## aqueous oxidation of the Si-Si bond of Si(BH3⁻)(SiH3)(OH)-SiH3 (a cluster model of silicon with boron) by H2O2, 3 further explicit waters, etchant at 1 mol/L, a second alternative to the lowest path found, multistep oxidation
ωB97M-V/C-PCM//B3LYP-D4 results
remark: this method missed its lab check; rough, as a constrained structure stands in for a saddle
activation free energy at 25 °C (largest rise from the reactants or any earlier minimum): 130.8 kJ mol⁻¹

## oxidative attack of aqueous H2O2, accompanied by the H3O⁺ ion, on the Ge–Si bond of the GeH2(SiH3)-SiH3 cluster representing SiGe, +3 explicit H2O, [preassociated etchant] = 1 M, one-step oxidation
ωB97M-V/C-PCM//B3LYP-D4 results
remark: this method missed its lab check; ωB97M-V's barriers for Ge and SiGe are far above those from measured etch rates
activation free energy at 25 °C (largest rise from the reactants or any earlier minimum): 138.4 kJ mol⁻¹
common logarithm of the transition-state theory (TST) rate per bond per second with 1 molar pre-associated etchant at 25 °C: -11.5

## the aqueous cleavage of the Si-Br bond of Si(SiH3)3-Br (a cluster model of silicon after a halogen's etch) by water (helped by HF), 3 further explicit waters, etchant at 1 mol/L, associative path
PBE0-D3(BJ)/SMD//B3LYP-D4 results
remark: this method missed its lab check; another of the molecules may react from a side branch more easily; rough, as its top isn't a saddle
activation free energy at 25 °C (largest rise from the reactants or any earlier minimum): 39.3 kJ mol⁻¹
log10(k_Eyring/s⁻¹) per bond at 25 °C with 1 mol/L etchant: 5.9

## aqueous cleavage of the Si-H bond of Si-H at a corner of a ten-atom cage cut from silicon and capped with H, as on a (111) face (a cluster model of silicon) by NH2O⁻, plus 3 explicit H2O, etchant conc. 1 M, proceeding associatively
r²SCAN-D4/SMD//B3LYP-D4 results
remark: this method missed its lab check
activation free energy at 25 °C (largest rise from the reactants or any earlier minimum): 98.4 kJ mol⁻¹
log10(k_Eyring/s⁻¹) per bond at 25 °C with 1 mol/L etchant: -4.4

## aqueous cleavage of the Si-O bond of Si(OH)3-OPO(OH)2 (a cluster model of phosphosilicate glass) by HF with H3PO4, extra explicit H2O: 3, etchant: 1 mol/L, preassociated, mechanism: associative
r²SCAN-D4/SMD//B3LYP-D4 results
remark: this method missed its lab check
activation free energy at 25 °C (largest rise from the reactants or any earlier minimum): 38.0 kJ mol⁻¹
common logarithm of the transition-state theory (TST) rate per bond per second with 1 molar pre-associated etchant at 25 °C: 6.1

## the aqueous cleavage of the Si-O bond of Si(SiH3)3-OH (a cluster model of silicon) by acid hydrolysis with H3O⁺, 3 further explicit waters, etchant at 1 mol/L, an alternative to the lowest path found, direct path with no adduct
ωB97M-V/C-PCM//B3LYP-D4 results
remark: this method missed its lab check; probably too high, as the hydronium must stay beside the bond
activation free energy at 25 °C (largest rise from the reactants or any earlier minimum): 91.9 kJ mol⁻¹

## the aqueous cleavage of the Ga-P bond of Ga(OH)2(H2O)-PH2 (a cluster model of GaP) by H3PO4, 6 further explicit waters, etchant at 1 mol/L, a path on which the metal first binds the new group
ωB97M-V/C-PCM//B3LYP-D4 results
remark: this method missed its lab check; the metal has fewer neighbors than in many solids, so may react far more easily than its film; the metal may hold too few waters; ωB97M-V's barriers on metals are below measured ones
activation free energy at 25 °C (largest rise from the reactants or any earlier minimum): 74.1 kJ mol⁻¹
log10(k_Eyring/s⁻¹) per bond at 25 °C with 1 mol/L etchant: -0.2

## H3O⁺-mediated Si–O bond hydrolysis in SiF3–OSi(OH)3 (SiO2 cluster model) in aqueous solution, microsolvated by 2 extra waters, 1 mol/L etchant, associative route, not the most favorable path found
PBE0-D3(BJ)/SMD//B3LYP-D4 results
remark: this method missed its lab check; probably too high, as the hydronium must stay beside the bond
activation free energy at 25 °C (largest rise from the reactants or any earlier minimum): 78.3 kJ mol⁻¹